DFT results

Q: What does DFT-PBEsol give for TiTa$_4$W$_3$ (Pmmm)?
A: The cell volume per atom is 17 Å^3/atom.

Task: estimate the TDDFT on the F centre (PBE0, in an embedded cluster) result for RbNaO (P4/nmm).
Answer: mean F-band absorption energy E$_{abs}$ from time-dependent DFT 3.40 eV, F-centre excitation energy (lowest band component, TD-DFT) 3.344 eV and TD-DFT splitting of the F-centre absorption band 0.09 eV

Task: estimate the r2SCAN+rVV10 result for K$_2$WO$_4$ (Pnma).
Answer: crystal density 4.23 g/cm³, ΔE vs. competing phases 19 meV per atom and crystal binding energy relative to isolated atoms 5.46 eV/atom
Experimentally, K2WO4 (monoclinic, C2/m) has a density of 4.208 g/cm³.

Q: What does DFT-r2SCAN give for Cs$_3$AcF$_6$ (P2$_1$/c)?
A: The cell volume per atom is 26 Å^3/atom.